DFT results

Formula, Case, Theory, Remark, Result
an O vacancy near the interface of SiO2 on Si3N4 (model 2), "2.2 Å into the amorphous SiO2 from interface 1, at a site bonded to 2 Si", HSE06 hybrid DFT, one site in one model; this method missed its lab check, isotropic 29Si hyperfine parameter at the most spin-polarized atom in charge state +1 -949.3 MHz
reaction Ru(tmm)(CO)3* → Ru(tmm)(CO)2* + CO* on Ru(10-15) precovered with 11.8 H per nm², "1.69 nm² cell, tmm: trimethylenemethane", RPBE//rev-vdW-DF2, the top lies below the separated reactants or products, ETS − E(gas-phase reactant) -0.39 eV
"GaN(10-10), with one NH2 on each top Ga and one H on each top N", "band of the N-H stretch of weakly hydrogen-bonded NH bonded to three Ga (one mode per cell) at the reacting site before the step N-H* + SiMe3(NMe2) → N-SiMe3* + HNMe2, 1.0 nm² cell", DFT (PBEsol), -, harmonic normal-mode frequency 3193 cm⁻¹
polar orthorhombic HfO2 (space group Pca2_1) with 6.25% of the cations replaced by La and 3.12% of the anions replaced by H, "cell and ions relaxed to zero stress, single Hf30La2O62H2 SQS cell, single-domain state, 1 along the long axis, 3 along P measured from the fluorite phase", r2SCAN meta-GGA, not checked against measurements, stress-form piezoelectric constant (e33) -1.34 C m⁻²; stress-form piezoelectric constant (e31) -1.89 C m⁻²; stress-form piezoelectric constant (e32) -1.45 C m⁻²; stress-form piezoelectric constant (e15) -0.34 C m⁻²; stress-form piezoelectric constant (e24) 0.54 C m⁻²
reaction of adsorbed RhCl(PF3)2 with adsorbed B to give adsorbed Rh(PF3)2 and adsorbed BCl on Rh(111) pre-covered with 23.5 B atoms per nm², cell cross-section 1.57 nm^2, optB88-vdW//rev-vdW-DF2, "the same calculation in rev-vdW-DF2 missed its lab check on clean surfaces' barriers; the layer has a lower arrangement that the search missed; the barrier may be far too high, as the path may not begin at the reactant's lowest pose; the surface itself rearranges; the layer rearranges into a higher form than its reference, and a lower one may exist; the search may have missed a lower arrangement of the layer; the clean surface's value is doubtful; the clean surface's cell may differ in width", "ETS(covered) − ETS(clean), both relative to the gas phase 0.06 eV"
"TS-2 of aqueous H2O2 attack, O–O bond preserved, cleaving the Ga–O bond in Ga(OH)F(H2O)-OGa(OH)2(H2O), a Ga2O3 cluster model", "3 further explicit waters, etchant at 1 mol/L, a path on which the metal first binds the new group; at this point: 2 H transfers", B3LYP-D4/C-PCM, -, gallium–oxygen separation along the bond to the leaving group 1.940 Å; magnitude of the imaginary wavenumber 657 cm⁻¹
"GaMe3 adsorbed on hydroxylated monoclinic ZrO2(-111), with 2.3 terminal OH, 2.3 bridging OH and 2.3 H2O per nm²", "coverage 0.75 per nm², intact", r2SCAN+rVV10, a bond of the surface opens, net Bader charge of the adsorbate -0.05 e; vacuum level shift upon adsorption 0.21 eV
individual aluminum atom adsorbed on the (110) surface of tantalum under an equibiaxial compressive strain of 3%, -, RPBE, the same calculation in r2SCAN+rVV10 missed its lab check on metal adatoms, "E_ads (vs. isolated atom, negative = bound) -3.328 eV"
aqueous reaction with reactants SiHF2(SiH3) and HOCl and products HCl and SiF2(OH)(SiH3), "pure water as a continuum only, non-dissociated solutes at 1 mol/L", PBE0-D3(BJ)/SMD//B3LYP-D4, checked against only a few measurements, free-energy change ΔG from reactants to products at 25 °C -364.5 kJ mol⁻¹
4H-SiC(0001)–H (one H per topmost Si) after I substitution at 12.2 sites per nm², 0.98 nm^2 surface supercell, r2SCAN+rVV10, "a rebuilt layer, which a real surface needn't reach; on the hexagonally stacked one of this polytype's two terraces", "mean Bader charge of lifted surface Si bonded to 3 I from the added atoms, before modification 2.87 e; mean net Bader charge after modification, lifted surface Si atoms bonded to 3 added I atoms 0.44 e"
chlorine-on-oxygen substitutional defect in amorphous indium-gallium-zinc oxide (In:Ga:Zn molar ratio of 1:4:1), "on a fourfold-coordinated O site with Ga (1.85, 1.90, 2.13 Å) and Zn (2.20 Å) neighbors in the pristine host", r2SCAN meta-GGA, a learned potential made the glass; not checked against measurements; one site in one model, "Fermi level, counted upwards from the conduction band minimum, at which the ion takes two electrons and parts into a neutral O vacancy and a distant ion (charge +1) 0.28 eV"
c-BN, "vacancy–C defect pair (VN–CN), charge -1, spin 1/2, about Cs symmetry, nucleus: B with 4 N at 1.55 to 1.57 Å, 4.5 Å from the atom with the most spin", HSE06 hybrid DFT, -, ¹¹B quadrupolar coupling constant CQ -0.24 MHz; EFG asymmetry (Vxx − Vyy)/Vzz 0.64; net spin within the atom's Voronoi cell 0.006 electrons; atomic s spin population ρs (PAW sphere) 0.001 electrons; net p-electron spin within the atom's projector augmented-wave sphere 0.001 electrons